First-principles data

* monoclinic HfO2, Mo_{i}, charge +3, spin 1/2, about C1 symmetry, nucleus: Hf with 7 O at 2.06 to 2.21 Å, 2.89 Å from the atom with the most spin: DD-PBE0 on HSE06 geometries (remark: hardly checked against measurements for such a metal; the isotropic part lacks core polarization) ¹⁷⁷Hf Fermi contact hyperfine interaction -7.63 MHz, b(¹⁷⁷Hf) in A∥ = a + 2b 2.12 MHz